First-principles data

1. Nb in place of one Cu atom in the top plane of the Cu(100) surface: rev-vdW-DF2 height of Nb above the clean surface's top atoms 0.21 Å, displacement of Nb from the lattice site 0.21 Å, distance from Nb to the nearest Cu 2.60 Å, Bader charge of Nb 0.85 e, largest displacement of a host atom 0.06 Å